Calculations on [NbO(C10H13N2O8)(H2O)] in aqueous solution (distorted pentagonal bipyramidal, singlet, ligand bound by 2 amine N and 3 carboxyl O, protonated at carboxyl O; ligand, in any protonation state: ethylenediaminetetraacetate) with ωB97M-V/SMD//B3LYP-D4 with no outer waters yield a q_IAO(Nb) of 1.76 e, an intrinsic atomic orbital charge on the ethylenediaminetetraacetate ligand of -1.37 e, a partial charge of the oxo oxygen in the intrinsic atomic orbital basis of -0.64 e, an intrinsic atomic orbital (IAO) charge of the aqua ligand of 0.24 e and an intrinsic atomic orbital (IAO) charge of the most positive hydrogen of 0.452 e.